Simulation summary

PET-OMat-S (machine-learned potential) gives the neutral Se vacancy (site 2 of 4) in Ta2NbMoSe8 [P-6m2] (36-atom cell, chemical potentials of the pure elements) (remark: doubtful: it includes the strain energy of another functional's geometry) an energy of formation of 2.95 eV. optB86b-vdW predicts that the neutral Cs vacancy in Cs2NiCl5 [I4mm] (32-atom cell, chemical potentials of the pure elements) (remark: doubtful: it includes the strain energy of another functional's geometry) has an energy of formation of 5.26 eV. HSE06 predicts that a neutral vanadium antisite on the Mo site (next to 6 Te) in ordered MoVS2.5Te1.5 [P3m1] (36-atom cell, chemical potentials of the pure elements) (remark: doubtful: it includes the strain energy of another functional's geometry) has an energy of formation of -0.07 eV. LDA predicts that the neutral Ni vacancy (8-fold site) in Ni2Zn3Sn2 [P6_3/mmc] (42-atom cell, chemical potentials of the pure elements) (remark: doubtful: it includes the strain energy of another functional's geometry) has an energy of formation of 1.27 eV. TM predicts that a neutral Ta vacancy in TaRu3 [P63/mmc] (24-atom cell, Ru-rich) (remark: doubtful: it includes the strain energy of another functional's geometry) has an energy of formation of 3.57 eV. AM05 predicts that a neutral Ta antisite on the vanadium site (5-fold site) in Ta3V7Ge6 [P-62m] (32-atom cell, chemical potentials of the pure elements) (remark: doubtful: it includes the strain energy of another functional's geometry) has an energy of formation of -0.20 eV. HSE06 gives the neutral Cl vacancy in Fr2NiCl6 [Fm-3m] (36-atom cell, chemical potentials of the pure elements) (remark: doubtful: it includes the strain energy of another functional's geometry) an energy of formation of -0.35 eV. HSE06 gives a neutral Al antisite on the In site (site 1 of 5) in In5AlPSb5 [P1] (36-atom cell, chemical potentials of the pure elements) (remark: doubtful: it includes the strain energy of another functional's geometry) an energy of formation of -0.30 eV.